When InSc₂Sb [R-3m] is calculated with HSE06, the θ_D^el is 263.7 K.